Computed values

The (110) surface plane of LiAlTe2 in I-42d, No. 122 (15.7 Å film) was studied in LDA, where its ionization potential equals 5.9 eV.
A freestanding sheet of Sb2S3 was studied in LDA, where its ionization potential equals 5.2 eV.
Within LDA, the (100) surface of Rb2HgGeSe4 in I-4 (7.7 Å film) is found to have an ionization potential of 5.3 eV.
Within PBEsol, the (100) surface plane of ordered In0.4Ga0.2Al0.4As in C2, No. 5 (18.5 Å film) is found to have an ionization potential of 4.7 eV.
The (11-20) surface plane of KMg2Cd2As3 in R-3m, No. 166 (8.8 Å film) was studied in PBEsol, where its ionization potential equals 4.5 eV.
The (100) surface of TiSiC2 in P-4m2 (14.3 Å film) was studied in MS-PBEl, where its ionization potential equals 4.2 eV.
Within vdW-DF3-opt1, the (010) surface of Ga2Ge2O7 in P21/c (14.6 Å film) is found to have an ionization potential of 7.9 eV.
The (010) surface plane of SrAgBiSe3 in P21/m, No. 11 (10.4 Å film) was studied in rev-vdW-DF2, where its ionization potential equals 5.6 eV.
The (001) surface of CaZnO2 in Pnma (10.7 Å film) was studied in HSE06, where its ionization potential equals 7.0 eV.
Within WC, the (010) surface plane of SrGaTaO5 in C2/c, No. 15 (9.2 Å film) is found to have an ionization potential of 5.4 eV.
The (010) surface plane of BaHfSe3 in Cmcm, No. 63 (10.7 Å film) was studied in HSE06, where its ionization potential equals 4.9 eV.
The (100) surface plane of KAuCl2 in C2/m, No. 12 (12.2 Å film) was studied in WC, where its ionization potential equals 6.3 eV.